formula  space group  functional  remark  result
Mo<sub>5</sub>Os<sub>4</sub>Ir<sub>15</sub>(001) surface  C2/m  RPBE  on (001), nearest to Ir  RPBE energy of N<sub>2</sub> fragments coadsorbed on neighboring sites 0.67 eV
LiAlSn<sub>2</sub>F<sub>12</sub>  P-1  r²SCAN  -  electronic dielectric permittivity ε<sub>el</sub> (r2SCAN meta-GGA) 2.11
NdNi4In  #216  r²SCAN  -  V/N 14.8 Å3/atom
Bi2O3  P4/nmm  HSE06+D3  -  net spin moment 0.00 μB/atom